hexagonal close-packed elemental sodium by RPBE + Boltzmann transport with electron-phonon scattering => ρ_ph along the a axis at 295 K 4.16 uOhm cm, c-axis phonon-limited resistivity at 295 K 4.19 uOhm cm, electron-phonon resistivity ρ_e-ph at 295 K (inverse of the orientationally averaged conductivity) 4.17 uOhm cm, EMFP at 295 K (ρλ product / phonon-limited resistivity) 35.4 nm
B2 ReTi by PBEsol + Boltzmann transport with electron-phonon scattering (remark: the same calculation in r2SCAN missed its lab check) => phonon-limited electrical resistivity at 295 K 5.33 uOhm cm, EMFP at 295 K (ρλ product / phonon-limited resistivity) 11.6 nm